Simulation summary

## tetragonal Ba2Cl2FH [P-4m2, #115], at the lattice parameters of Sr2HFCl2
AM05 results
average electronic part of the relative permittivity: 3.683
long-wavelength refractive index n_∞ averaged over polarisation directions: 1.919
extraordinary minus ordinary refractive index: 0.004